{"formula": "reaction Pt(Cp)* → Pt* + (Cp)* on Pt(111)", "xc": "harmonic transition-state theory on r2SCAN+rVV10//rev-vdW-DF2", "remark": "the same calculation in rev-vdW-DF2 missed its lab check on barriers", "log10 of the forward rate constant in s⁻¹ at 200 °C": 8.2, "log10 of the forward rate constant in s⁻¹ at 300 °C": 8.7, "log10 of the forward rate constant in s⁻¹ at 400 °C": 9.0, "common logarithm of the rate constant of the back reaction in s⁻¹ per site, at 300 °C and unit coverages": 8.7}
{"formula": "the reactant complex of the gas-phase protolysis AlH(CH3)2 + CH3CH(CH3)OH → AlH(CH3CH(CH3)O)(CH3) + CH4", "case": "singlet", "xc": "ωB97X-D3(BJ)", "d(Al–C) for the bond broken by the reaction [Å]": 1.98, "aluminum-carbon bond order from Mayer analysis for the bond that the reaction breaks": 1.01, "d(H–O) for the bond broken by the reaction [Å]": 0.97, "hydrogen-oxygen bond order from Mayer analysis for the bond that the reaction breaks": 0.93, "d(Al–O) for the bond formed by the reaction [Å]": 2.01, "Mayer bond index of the Al-O bond that the reaction creates": 0.42}
{"formula": "RuO2(110)-supported Sn_3 cluster (bare support)", "case": "lowest form found, unreacted with the surface", "xc": "r2SCAN+rVV10", "remark": "this method missed its lab check; the slab's magnetism may be an artefact", "energy gain per atom on clustering of isolated adatoms (positive if clustering is favorable) [eV]": -0.25, "per-atom atomization energy of the supported cluster, to free atoms and the bare surface [eV]": 3.99}
{"formula": "the reactant complex of the gas-phase abstraction Cu(dmap)2 + OH → Cu(CH3N(CH3)CHCH(CH3)O)(dmap) + H2O", "case": "singlet; dmap: 1-dimethylamino-2-propoxide", "xc": "PBE0-D3(BJ)//ωB97X-D3(BJ)", "remark": "not checked against measurements", "H − H(separated reactants) at 298 K [kJ mol⁻¹]": -74.1}
{"formula": "polar orthorhombic Hf0.5Zr0.5O2 (space group 29) with cation-site Ba at 3.12% and compensating O vacancies on 1.56% of the O sublattice", "case": "clamped to the polar phase's (001) plane at 0% biaxial strain, in its own lowest orientation, one quasi-random Zr16Hf15BaO63 cell", "xc": "r2SCAN meta-GGA", "remark": "not checked against measurements", "energy difference from the polar Pca2_1 film, E − E_film(Pca2_1) [meV per formula unit]": 0.0}
{"formula": "excess chlorine atom in a-W2N", "case": "mean over cells, most stable site half filled in equilibrium with ideal Cl2 gas", "xc": "r2SCAN meta-GGA", "remark": "not checked against measurements; the glass itself settled at a site, which makes this unsure; a cell of the glass isn't fully settled; a most stable site has a host atom moved to another place, and a lower one may have been missed; a learned potential made the glass", "log10 of the gas pressure in bar at 25 °C": 12.7, "log10 of the gas pressure in bar at 100 °C": 12.1, "log10 of the gas pressure in bar at 400 °C": 10.8}
{"formula": "TiCpCl3 adsorbed on Si-terminated C54-TiSi2(111) precovered with 17.6 Ti per nm²", "case": "1.36 nm² cell", "xc": "rev-vdW-DF2", "remark": "the program warned about an electronic state; an adsorbed state may be short-lived; it may split as it lands", "net adsorbate charge (Bader partitioning of the electron density) [e]": -1.80, "work function change upon adsorption, ΔΦ [eV]": 0.05, "highest-frequency harmonic mode of the adsorbate [cm⁻¹]": 3164}
{"formula": "one zirconium atom incorporated on the cobalt sublattice of CoSi at 0.1 Å below the Co/Si-terminated (100) face", "xc": "BEEF-vdW on rescaled rev-vdW-DF2 geometries", "remark": "the same calculation in rev-vdW-DF2 missed its lab check on pure metals", "segregation energy relative to the equivalent site 4.3 Å below the surface (negative if this site is favored) [eV]": -2.65}